DFT results

1. CdO₆Sc₂Sn (R3, no. 146), ε_[0001] = -0.5%, uniaxial: r2SCANh onset of strong absorption (10 per μm) 5.161 eV, reflectance at 589 nm 11.45 %, refractive index at 589 nm 2.023, extinction coefficient at 589 nm 0.000, refractive index at 193 nm 2.663, extinction coefficient at 193 nm 0.612
2. Cl₆MnTi (R3̄, no. 148): HSE06 lattice constant a 6.207 Å, lattice constant c 16.72 Å, density 2.817 g/cm³, mean distance to the nearest neighbour 2.365 Å